According to PET-OMat-S (machine-learned potential), hexagonal PdVSi (P-62m) (remark: not the ground state) has a wavenumber of the lowest-lying optical phonon at the Brillouin zone centre (negative if imaginary) of 98.08 1/cm.
According to SevenNet-l3i5 (machine-learned potential), monoclinic GaIn2PAs2 (Cm) ((001) in-plane biaxial strain of -1%) has a cell volume per atom of 26 Å^3/atom.